First-principles data

formula & case & theory & remark & defect level (+1/0) above the valence band edge of monolayer WS$_2$ [eV] & (+1/0) CTL below the CBM of monolayer WS$_2$ [eV] & (+1/0) charge transition level above the VBM of amorphous HfO$_2$ [eV] & (+1/0) charge transition level below the CBM of amorphous HfO$_2$ [eV] \\
\hline
W_Hf near the interface of monolayer WS$_2$ capped with amorphous HfO$_2$ & layer: amorphous HfO$_2$, distance from interface 1: 2.3 Å, bonded atoms: 6 O & HSE06+D3(BJ) & one site in one model; one charge is only metastable; this method missed its lab check & 2.67 & -0.60 & 3.94 & 1.61 \\